DFT results

crystal & space group & functional & hole mass (harmonic mean over directions) [m_e] \\
\hline
2H-SnS2 & P-3m1 & PBEsol+D3(BJ) & 1.072 \\